With r²SCAN with HSE06 band edges, we obtain for LaS in contact with c-BN(110) (remark: this method failed its lab check) an n-type barrier height of 1.48 eV and a p-type barrier height of 4.30 eV.

With r²SCAN+rVV10 with HSE06 band edges, we obtain for GaPO₄(011̄2) with a Ni(111) overlayer an n-type barrier height of 2.16 eV.

Calculations on Rh2Si on Si(111) with r²SCAN with HSE06 band edges yield an n-type barrier height of 0.65 eV and a p-type barrier height of 0.47 eV.

Calculations on TaSi2 on Si(110), with segregated O with r²SCAN with HSE06 band edges (remark: this method failed its lab check) yield an n-type barrier height of 0.45 eV and a p-type barrier height of 0.67 eV.

In the lab, Cr on GaN shows a Schottky barrier for electrons of 0.58 eV (chemically cleaned, air-exposed surface, C-V). With r²SCAN with HSE06 band edges, we obtain for Cr on GaN(000-1) (remark: this method failed its lab check) an n-type barrier height of 0.66 eV and a p-type barrier height of 2.49 eV.

Calculations on LaC2 on Ge(111) with r²SCAN with HSE06 band edges (remark: this method failed its lab check) yield an n-type barrier height of 0.38 eV and a p-type barrier height of 0.28 eV.

With r²SCAN+rVV10 with HSE06 band edges, we obtain for the monoclinic TaSe₃(001)/tetragonal Sr₂TiO₄(110) interface (remark: this method failed a lab check: a barrier's change between two metals on one substrate) an n-type barrier height of 1.70 eV and a p-type barrier height of 1.83 eV.

Calculations on V3Si on 6H-SiC(000-1) with r²SCAN with HSE06 band edges (remark: this method failed its lab check) yield an n-type barrier height of 0.86 eV and a p-type barrier height of 2.05 eV.

Calculations on substitutional Pt on the Ti site at the TiN(001)/InP(001) interface (2D concentration of 1.43×10¹⁴ atoms per cm²) with DFT-r2SCAN (remark: the Fermi level reaches a band edge; an idealized interface; this method failed its lab check on Si and Ge) yield an n-type Schottky barrier height of -0.19 eV and a Schottky barrier height to p-type material, φ_Bp of 1.22 eV.

With r²SCAN+rVV10 with HSE06 band edges, we obtain for the hexagonal Cr₂AlC(0001)/cubic CsAu(110) interface (remark: this method failed a lab check: a barrier's change between two metals on one substrate) an n-type barrier height of -0.08 eV and a p-type barrier height of 1.15 eV.

Calculations on Na on CdSe(000-1) with r²SCAN with HSE06 band edges (remark: this method failed a lab check: a barrier's change between two contacts on one III–V crystal; this method failed a lab check: a barrier's change between two nitrides or other such compounds on Si or Ge) yield an n-type barrier height of -0.48 eV and a p-type barrier height of 1.90 eV.

With r²SCAN+rVV10 with HSE06 band edges, we obtain for C2/m Ta2Te3(20-1) on P21/c La2Si2O7(001) (remark: this method failed a lab check: a barrier's change between two metals on one substrate) an n-type barrier height of 4.66 eV and a p-type barrier height of 2.29 eV.